Task: estimate the PBEsol result for CuSc₃As₂Te₂ (#115).
Answer: compression modulus 56 GPa